{"formula": "amorphous Ga2O3", "case": "Ga atom (neighbours O at 1.85, 1.89, 1.93 and 1.97 Å; nearest metal Ga at 2.87 Å; 2.0 Å from the defect) at an O vacancy (charge +1; the missing O was bonded to 3 Ga; nearest metals Ga at 1.7 Å, Ga at 2.0 Å, Ga at 2.3 Å, Ga at 3.1 Å and Ga at 3.6 Å)", "xc": "HSE06 on r2SCAN geometries", "remark": "not checked against measurements; a learned potential made the glass; this method's Ga and In couplings were 30 to 70% too small in two measured radicals; the isotropic part lacks core polarization; this form is never the stable one in HSE06", "A_iso(⁶⁹Ga) [MHz]": 238, "smallest-magnitude principal component of the ⁶⁹Ga HFC tensor [MHz]": 220, "principal ⁶⁹Ga hyperfine coupling constant of intermediate magnitude [MHz]": 223, "gallium-69 principal hyperfine parameter A of largest magnitude [MHz]": 271}
{"formula": "amorphous In-Ga oxide (In:Ga = 1:5)", "case": "Ga atom (neighbours O at 1.81, 1.86, 1.88 and 1.89 Å; nearest metal Ga at 3.04 Å; 4.7 Å from the defect) at an O vacancy (charge +1; the missing O was bonded to 3 Ga; nearest metals Ga at 1.5 Å, Ga at 2.4 Å, Ga at 2.7 Å, Ga at 2.8 Å and Ga at 3.1 Å)", "xc": "r2SCAN", "remark": "not checked against measurements; a learned potential made the glass; it may ionize in a larger cell; this method's Ga and In couplings were 30 to 70% too small in two measured radicals; the isotropic part lacks core polarization; this form is never the stable one in HSE06", "A_iso(⁶⁹Ga) [MHz]": 212, "smallest-magnitude principal component of the ⁶⁹Ga HFC tensor [MHz]": 208, "principal ⁶⁹Ga hyperfine coupling constant of intermediate magnitude [MHz]": 209, "gallium-69 principal hyperfine parameter A of largest magnitude [MHz]": 220}
{"formula": "a-Ga-Zn-O (cation ratio Ga:Zn = 5:1)", "case": "Ga atom (neighbours O at 1.78, 1.85, 1.86 and 1.88 Å; nearest metal Ga at 3.05 Å; 2.3 Å from the defect) at an O vacancy holding two H (charge +1; as unbonded H and H on metal; the missing O was bonded to 3 Ga; nearest metals Ga at 1.7 Å, Ga at 2.1 Å, Ga at 2.5 Å, Ga at 3.0 Å and Ga at 3.4 Å)", "xc": "LAK on r2SCAN geometries", "remark": "a learned potential made the glass; the isotropic part lacks core polarization; this form is never the stable one in HSE06", "A_iso(⁶⁹Ga) [MHz]": -115, "smallest-magnitude principal component of the ⁶⁹Ga HFC tensor [MHz]": -110, "principal ⁶⁹Ga hyperfine coupling constant of intermediate magnitude [MHz]": -116, "gallium-69 principal hyperfine parameter A of largest magnitude [MHz]": -118}
{"formula": "In-Ga-Zn oxide (amorphous, 1:3:2 metal atomic ratio)", "case": "Ga atom (neighbours O at 1.83, 1.87 and 1.87 Å; nearest metal Ga at 2.88 Å; 1.87 Å from the defect) with the most spin in its sphere at an O vacancy holding one H (charge 0; as H on metal; the missing O was bonded to 1 In and 2 Ga; nearest metals Ga at 1.6 Å, Ga at 1.9 Å, In at 2.5 Å, Zn at 3.3 Å and In at 3.5 Å)", "xc": "LAK on r2SCAN geometries", "remark": "not checked against measurements; a learned potential made the glass; it may ionize in a larger cell; the isotropic part lacks core polarization; this form is never the stable one in HSE06", "A_iso(⁶⁹Ga) [MHz]": 2667, "smallest-magnitude principal component of the ⁶⁹Ga HFC tensor [MHz]": 2591, "principal ⁶⁹Ga hyperfine coupling constant of intermediate magnitude [MHz]": 2592, "gallium-69 principal hyperfine parameter A of largest magnitude [MHz]": 2818}
{"formula": "In-Ga-Zn oxide (amorphous, 1:4:1 metal atomic ratio)", "case": "Ga atom (neighbours O at 1.90, 1.94, 1.99 and 2.03 Å; nearest metal In at 3.03 Å; 1.85 Å from the defect) with the most spin in its sphere at an O vacancy (charge +1; the missing O was bonded to 2 Ga; nearest metals Ga at 1.9 Å, Ga at 2.4 Å, Zn at 2.7 Å, Ga at 2.9 Å and Zn at 3.0 Å)", "xc": "HSE06 on r2SCAN geometries", "remark": "not checked against measurements; a learned potential made the glass; this method's Ga and In couplings were 30 to 70% too small in two measured radicals; the isotropic part lacks core polarization; this form is never the stable one in HSE06", "A_iso(⁶⁹Ga) [MHz]": 2478, "smallest-magnitude principal component of the ⁶⁹Ga HFC tensor [MHz]": 2418, "principal ⁶⁹Ga hyperfine coupling constant of intermediate magnitude [MHz]": 2419, "gallium-69 principal hyperfine parameter A of largest magnitude [MHz]": 2597}
{"formula": "amorphous InGaZnO4 of low density (5.53 g/cm³)", "case": "Ga atom (neighbours O at 1.83, 1.85, 1.88 and 1.93 Å; nearest metal Zn at 3.10 Å; 2.61 Å from the defect) at interstitial H (charge 0; as H on metal; nearest metals Zn at 1.7 Å, Zn at 1.8 Å, Ga at 2.6 Å, Ga at 3.3 Å and Zn at 3.3 Å)", "xc": "HSE06 on r2SCAN geometries", "remark": "a learned potential made the glass; this method's Ga and In couplings were 30 to 70% too small in two measured radicals; the isotropic part lacks core polarization; this form is never the stable one in HSE06", "A_iso(⁶⁹Ga) [MHz]": -23.0, "smallest-magnitude principal component of the ⁶⁹Ga HFC tensor [MHz]": -21.9, "principal ⁶⁹Ga hyperfine coupling constant of intermediate magnitude [MHz]": -23.2, "gallium-69 principal hyperfine parameter A of largest magnitude [MHz]": -24.0}
{"formula": "amorphous In-Ga-Zn oxide (In:Ga:Zn = 3:1:1)", "case": "Ga atom (neighbours O at 1.86, 1.87, 1.88 and 1.89 Å; nearest metal Ga at 2.98 Å; 3.97 Å from the defect) at an O vacancy holding one H (charge 0; as H on metal; the missing O was bonded to 2 In, 1 Ga and 1 Zn; nearest metals In at 2.0 Å, In at 2.1 Å, In at 2.5 Å, Zn at 2.6 Å and Ga at 3.2 Å)", "xc": "LAK on r2SCAN geometries", "remark": "not checked against measurements; a learned potential made the glass; the isotropic part lacks core polarization; this form is never the stable one in HSE06", "A_iso(⁶⁹Ga) [MHz]": 45.6, "smallest-magnitude principal component of the ⁶⁹Ga HFC tensor [MHz]": 41.9, "principal ⁶⁹Ga hyperfine coupling constant of intermediate magnitude [MHz]": 42.1, "gallium-69 principal hyperfine parameter A of largest magnitude [MHz]": 52.7}
{"formula": "a-Ga-Zn-O (cation ratio Ga:Zn = 2:1)", "case": "Ga atom (neighbours O at 1.88, 1.93 and 1.97 Å; H at 1.84 Å; nearest metal Ga at 2.93 Å; 1.84 Å from the defect) with the most spin in its sphere at an O vacancy holding one H (charge 0; as H on metal; the missing O was bonded to 2 Ga and 2 Zn; nearest metals Ga at 1.9 Å, Zn at 2.1 Å, Ga at 2.1 Å, Zn at 3.2 Å and Ga at 3.2 Å)", "xc": "HSE06 on r2SCAN geometries", "remark": "not checked against measurements; a learned potential made the glass; this method's Ga and In couplings were 30 to 70% too small in two measured radicals; the isotropic part lacks core polarization; this form is never the stable one in HSE06", "A_iso(⁶⁹Ga) [MHz]": 2386, "smallest-magnitude principal component of the ⁶⁹Ga HFC tensor [MHz]": 2315, "principal ⁶⁹Ga hyperfine coupling constant of intermediate magnitude [MHz]": 2320, "gallium-69 principal hyperfine parameter A of largest magnitude [MHz]": 2523}
{"formula": "a-Ga-Zn-O (cation ratio Ga:Zn = 1:1)", "case": "Ga atom (neighbours O at 1.82, 1.82 and 1.87 Å; nearest metal Zn at 2.71 Å; 1.87 Å from the defect) at an O vacancy (charge +1; the missing O was bonded to 2 Ga and 1 Zn; nearest metals Ga at 1.9 Å, Zn at 2.2 Å, Ga at 2.9 Å, Ga at 3.0 Å and Ga at 3.6 Å)", "xc": "r2SCAN", "remark": "not checked against measurements; a learned potential made the glass; this method's Ga and In couplings were 30 to 70% too small in two measured radicals; the isotropic part lacks core polarization; this form is never the stable one in HSE06", "A_iso(⁶⁹Ga) [MHz]": 739, "smallest-magnitude principal component of the ⁶⁹Ga HFC tensor [MHz]": 684, "principal ⁶⁹Ga hyperfine coupling constant of intermediate magnitude [MHz]": 687, "gallium-69 principal hyperfine parameter A of largest magnitude [MHz]": 845}
{"formula": "In-Ga-Zn oxide (amorphous, 1:1:2 metal atomic ratio)", "case": "Ga atom (neighbours O at 1.83, 1.85 and 1.86 Å; H at 1.63 Å; nearest metal Ga at 3.02 Å; 1.63 Å from the defect) at an O vacancy holding two H (charge +1; as two H on metals; the missing O was bonded to 1 Ga and 2 Zn; nearest metals Ga at 1.9 Å, Zn at 2.0 Å, Zn at 2.2 Å, Zn at 3.2 Å and Ga at 3.3 Å)", "xc": "LAK on r2SCAN geometries", "remark": "a learned potential made the glass; the structure isn't a minimum in HSE06; the isotropic part lacks core polarization; this form is never the stable one in HSE06", "A_iso(⁶⁹Ga) [MHz]": 25.0, "smallest-magnitude principal component of the ⁶⁹Ga HFC tensor [MHz]": 20.3, "principal ⁶⁹Ga hyperfine coupling constant of intermediate magnitude [MHz]": 20.8, "gallium-69 principal hyperfine parameter A of largest magnitude [MHz]": 33.9}